Calculated properties

formula & symmetry & case & method & remark & net reaction energy per atom removed [eV] \\
\hline
beta-ZrF4 (-111) & - & reaction Zr* + 4 F* + 4 Hhfac(g) → Zr vacancy + Zr(hfac)4(g) + 4 HF(g) at a top Zr atom (originally bonded to 6 F), lateral cell area of 1.80 nm² & HSE06-D3(BJ)//r2SCAN+rVV10 & r2SCAN+rVV10 missed its lab check on which materials etch & 2.01 \\
bulk NiCl2 & R-3m & etch reaction NiCl2(s) + PMe3(g) → NiCl2(PMe3)(g) & HSE06-D3(BJ)//r2SCAN+rVV10 & only r2SCAN+rVV10 has a lab check's verdict; a structure isn't fully relaxed; another spin state is close in energy & 1.15 \\
glassy AlF3 & - & reaction Al* + 3 F* + Hacac(g) → Al vacancy + AlF2(acac)(g) + HF(g) at a top Al atom (originally bonded to 5 F), lateral cell area of 1.39 nm² & HSE06-D3(BJ)//r2SCAN+rVV10 & r2SCAN+rVV10 missed its lab check on which materials etch; one site of one small amorphous model & 2.74 \\
(100) HfF4 & - & reaction Hf* + 4 F* + iPrOH(g) → Hf vacancy + HfF3(OiPr)(g) + HF(g) at a top Hf atom (originally bonded to 6 F), lateral cell area of 1.52 nm² & r2SCAN+rVV10 & this method missed its lab check on which materials etch & 3.99 \\
amorphous-phase HfO2, θ(F) = 6.7 nm⁻² & - & reaction Hf* + 4 F* + 3 Al(CH3)3(g) → Hf vacancy + HfF(CH3)3(g) + 3 AlF(CH3)2(g) at a top Hf atom (originally bonded to 5 F and 1 O), lateral cell area of 1.19 nm² & RPBE//r2SCAN+rVV10 & r2SCAN+rVV10 missed its lab check on which materials etch; one patch of a glass that a learned potential made; the surface is metastable, as it has a lower form & 2.35 \\
F-terminated β-Ga2O3(010) (11.6 F/nm²) & - & reaction Ga* + 3 F* + 2 H2O(g) → Ga vacancy + GaF(OH)2(g) + 2 HF(g) at a top Ga atom (originally bonded to 3 F and 2 O), lateral cell area of 1.37 nm² & RPBE//r2SCAN+rVV10 & r2SCAN+rVV10 missed its lab check on which materials etch; the surface is metastable, as it has a lower form & 2.62 \\
(100) HfF4 & - & reaction Hf* + 4 F* + 3 Si(CH3)3(OCH3)(g) → Hf vacancy + HfF(OCH3)3(g) + 3 SiF(CH3)3(g) at a top Hf atom (originally bonded to 6 F), lateral cell area of 1.52 nm² & rev-vdW-DF2//r2SCAN+rVV10 & r2SCAN+rVV10 missed its lab check on which materials etch & 2.42 \\
α-Al2O3(0001) slab with a fluorinated surface holding 15.3 F per nm² & - & reaction Al* + 3 F* + 2 CH4(g) → Al vacancy + AlF(CH3)2(g) + 2 HF(g) at a top Al atom (originally bonded to 3 O and 3 F), lateral cell area of 1.37 nm² & ωB97M-V//r2SCAN+rVV10 & r2SCAN+rVV10 missed its lab check on which materials etch & 8.34 \\
GaF3(01-12) with one added GaF3 unit & - & reaction Ga* + 3 F* + HCl(g) → GaF2Cl(g) + HF(g) at the added Ga atom (originally bonded to 6 F), 2.01 nm² cell & ωB97M-V//r2SCAN+rVV10 & r2SCAN+rVV10 missed its lab check on which materials etch & 2.37 \\
(0001) LaF3 & - & reaction La* + 3 F* + 2 iPrOH(g) → La vacancy + LaF(OiPr)2(g) + 2 HF(g) at a top La atom (originally bonded to 9 F), lateral cell area of 1.33 nm² & r2SCAN+rVV10 & this method missed its lab check on which materials etch & 7.59 \\
glassy AlOF & - & reaction Al* + 3 F* + 3 SiCl4(g) → Al vacancy + AlCl3(g) + 3 SiFCl3(g) at a top Al atom (originally bonded to 4 F and 2 O), after surface restructuring, in a cell of 1.39 nm² & HSE06-D3(BJ)//r2SCAN+rVV10 & r2SCAN+rVV10 missed its lab check on which materials etch; one site of one small amorphous model & 4.44 \\
LiF(s) & Fm-3m & etch reaction LiF(s) + C2H6(g) → Li(C2H5)(g) + HF(g) & RPBE//r2SCAN+rVV10 & only r2SCAN+rVV10 has a lab check's verdict & 5.08 \\
bulk ZnCl2 & Pna21 & etch reaction ZnCl2(s) + 2 CH4(g) → Zn(CH3)2(g) + 2 HCl(g) & ωB97M-V//r2SCAN+rVV10 & only r2SCAN+rVV10 has a lab check's verdict & 4.62 \\
clean (10-10)-oriented slab of wurtzite ZnO & - & reaction Zn* + 2 HCl(g) + TMEDA(g) → Zn vacancy holding 2 H + ZnCl2(TMEDA)(g) (TMEDA = tetramethylethylenediamine) at a top Zn atom (originally bonded to 3 O), lateral cell area of 1.34 nm² & rev-vdW-DF2//r2SCAN+rVV10 & not checked against measurements & -2.91 \\
Rh(111) with a single adatom & - & reaction Rh* + 2 HCl(g) + CO(g) → RhCl2(CO)(g) + H2(g) at the added Rh atom (originally bonded to 3 Rh), lateral cell area of 1.55 nm² & RPBE//r2SCAN+rVV10 & not checked against measurements; its electronic state is in doubt; r2SCAN+rVV10's magnetism here may be an artefact & -0.83 \\
(10-14) MnCl2 & - & reaction Mn* + 2 Cl* + pyridine(g) → Mn vacancy + MnCl2(py)(g) (py = pyridine) at a top Mn atom (originally bonded to 5 Cl), lateral cell area of 1.58 nm² & rev-vdW-DF2//r2SCAN+rVV10 & not checked against measurements & 1.14 \\